Compound & Case & Theory & Remark & Result \\
\hline
beta-silicon nitride & interstitial Fe, net spin 2 μB at charge 0 and 3 μB at charge -1, in a metastable form at charge -1 & DFT-HSE06 & the carrier changes its orbital on the way; from an extrapolated curve; such barriers missed their lab check, and real ones can be far lower & height of the crossing point above the initial-state minimum in the configuration coordinate diagram, electron capture at q = 0 0.23 eV; activation barrier for capture of an electron at charge 0, Marcus model 0.16 eV; activation barrier for capture of a hole at charge -1, Marcus model 1.79 eV \\
monoclinic hafnia & interstitial Mo, net spin 1 μB at charge -1 and 0 μB at charge -2 & HISS & the carrier changes its orbital on the way; such barriers missed their lab check, and real ones can be far lower & height of the crossing point above the initial-state minimum in the configuration coordinate diagram, electron capture at q = -1 0.14 eV; activation barrier for capture of an electron at charge -1, Marcus model 0.07 eV \\
4H-silicon carbide & Si-site Ir, on the hexagonal site of Si, net spin 2 μB at charge -1 and 3 μB at charge -2 & DFT-HSE06 & such barriers missed their lab check, and real ones can be far lower & height of the crossing point above the initial-state minimum in the configuration coordinate diagram, electron capture at q = -1 0.00 eV; activation barrier for capture of an electron at charge -1, Marcus model 0.00 eV \\
gallium(III) nitride & Ga vacancy, net spin 1 μB at charge -2 and 0 μB at charge -3 & DFT-HSE06 & such barriers missed their lab check, and real ones can be far lower & height of the crossing point above the initial-state minimum in the configuration coordinate diagram, electron capture at q = -2 0.05 eV; activation barrier for capture of an electron at charge -2, Marcus model 0.07 eV; activation barrier for capture of a hole at charge -3, Marcus model 1.08 eV \\
α-quartz silicon dioxide & Si vacancy, net spin 0 μB at charge 0 and 1 μB at charge -1, in a metastable form at charge -1 & HISS & a lower electronic state was found; one charge is never the lowest (negative U); one vibration describes it poorly; such barriers missed their lab check, and real ones can be far lower & classical hole capture barrier at charge -1 from the configuration coordinate diagram 0.23 eV \\